Calculated properties

compound & symmetry & theory & remark & volume per atom [Å^3/atom] \\
\hline
TaVGe$_{2}$ & R$\bar{3}$m, No. 166 & DFT (PBE) & not the ground state & 17.1 \\
In6Te2Se3S & Cm & PBE+D3(BJ) & - & 31.1 \\